{"compound": "Ca2Ni4InSi3", "space_group": "P-4m2", "system": "neutral Si-on-Ni antisite (site 3 of 3), 30-atom cell, from the pure elements", "method": "PET-OMat-S (machine-learned potential)", "formation energy E_f [eV]": 0.71}
{"compound": "Li2MnBr2Cl2", "space_group": "Pmm2, no. 25", "method": "r²SCAN+SOC", "net magnetization [Bohr magnetons per atom]": 0.71}
{"compound": "kusachiite (Bi2CuO4)", "system": "point defect Pb_Bi, 1 in 8", "method": "PBEsol+DMFT", "remark": "not the ground state", "largest paramagnetic-state d-shell local moment at long times [Bohr magnetons]": 0.736, "maximum equal-time d-shell moment [Bohr magnetons]": 0.910}
{"compound": "La4InGa3", "space_group": "R-3m", "method": "PBEsol", "lowest optical-branch frequency at the BZ center (negative for an imaginary mode) [1/cm]": 56.33}